DFT results

With r2SCAN, we obtain for a (001)-oriented surface of Ca₂MgRuO₆ (P2₁/c, #14) (terminated by Ca₂O₂ over 2 O) a WF of 4.37 eV.
With HSE06, we obtain for the Mo-F pair (Mo_In–F_O) in bixbyite In₂O₃ (Ia-3, #206) (remark: shallow levels aren't counted) a maximum stable charge of 4 e and a minimum stable defect charge q of 2 e.
With r²SCAN+rVV10, we obtain for Nb₂PdSe₆ (C2/m, #12) a monolayer thickness excluding van der Waals radii of 3.89 Å, a bulk layer spacing d of 6.21 Å and a nearest atom-pair distance across the interlayer gap of 3.51 Å.
Calculations on a (111)-oriented surface of BaSF (C2/m, #12) (terminated by SF over 2 Ba) with r2SCAN yield an energy of occupied surface states above the valence band maximum of 0.16 eV and a mean in-plane tensile surface stress of 1.0 N/m.
With r2SCAN, we obtain for CaSn₂O₄ (Imma, #74) a formation energy from the elements of -2.07 eV per atom.
With r2SCAN, we obtain for a neutral missing O atom in ordered Mg₀.₈₇₅Cd₀.₀₆₂₅Zn₀.₀₆₂₅O (P4/mmm, #123) (site 1a at 0 0 0, O-rich) an E_form of 4.34 eV.
With r²SCAN with HSE06 band edges, we obtain for antisite Ag on the Y sublattice in YAgSe₂ (P2₁2₁2₁, #19) (in the growth that favours it most) (remark: further charges may be stable) a formation energy in the -1 charge state with the Fermi level at the valence band maximum of 1.75 eV and a formation energy in the -2 charge state with the Fermi level at the valence band maximum of 1.95 eV.
Calculations on the (001) surface of Ge7Si25 (P1) (ending in GeSi3 over Ge2Si2, GeSi3 and GeSi3, from the bulk band edges) with r2SCAN yield an ionisation energy of 4.95 eV.
With r2SCAN, we obtain for the (10-10) surface of BaHfSi3O9 (P-6c2) (ending in half a plane of O over O and Si and, on the other side, ending in half a plane of O over Si) a γ_avg of 1.70 J/m2 and an average isotropic surface stress (positive = tensile) of 0.0 N/m.
With r2SCAN, we obtain for Na3Cd2AsO6 (C2/m) a shortest As–O distance of 1.87 Å, a shortest Cd–O distance of 2.29 Å and a shortest Na–O distance of 2.31 Å.
With r²SCAN+rVV10, we obtain for a (001)-oriented surface of PtSnS₄ (P2/m, #10) (terminated by S over S and PtSn, from the bulk band edges) an electron affinity χ of 5.08 eV.
With r²SCAN with HSE06 band edges, we obtain for the Mo interstitial in baddeleyite (ZrO₂) (in the growth that favours it most) (remark: further charges may be stable) a defect formation energy at mid-gap of 3.06 eV.
With r²SCAN with HSE06 band edges, we obtain for Al replacing Mg in MgSeO₄ (Pnma, #62) an ε(−/2−) − Ev of 4.78 eV, an Ec − ε(−/2−) of 0.84 eV, an ε(2−/3−) − Ev of 5.11 eV and an Ec − ε(2−/3−) of 0.52 eV.
With r2SCAN, we obtain for a (111)-oriented surface of B2 SmZn (terminated by a half layer of Zn over Sm) a surface energy of 1.15 J/m2.
Calculations on Nb on Si's site in Si2ON2 (Cmc21) with HSE06 yield an ε(2−/3−) − Ev of 6.34 eV and an Ec − ε(2−/3−) of 0.25 eV.
Calculations on a substitutionally disordered alloy of In₀.₁₁₁Ga₀.₈₈₉Sb (F-43m, #216) with r²SCAN+rVV10 yield an average nearest-neighbor distance d(Ga–Sb) of 2.65 Å and an average nearest-neighbor distance d(In–Sb) of 2.79 Å.